W2MoCrN4 [Cm], C atom occupying a N lattice site (next to 3 Cr and 3 W), 1 out of 12 by PBE+rVV10L => D(E) averaged from about 0.4 eV below to about 0.4 eV above EF 0.559 states/eV per atom, degree of spin polarisation around EF 11.87 %, largest atomic spin magnetic moment 1.062 μ_B
W3ReS6Se2 [Cm], free-standing 2D crystal, number of layers: 1 by WC (remark: doubtful) => vacuum work function 4.1 eV
hcp Ir [P63/mmc], (11-20) surface, 6.9 Å film by GGA-PBE => calculated bandgap energy 0.0 eV; vs measured: bulk Ir (fcc, Fm-3m): band gap = 0 eV (a metal, no gap)
millerite (NiS) [R3m], Cu atom occupying a Ni lattice site, 6.67% Cu doping by GGA-PBEsol => lattice parameter a 9.428 Å, unit-cell edge length c 3.111 Å, mean dopant-site bond length (CN = 7) 2.393 Å, volumetric strain based on volume per atom 0.898 %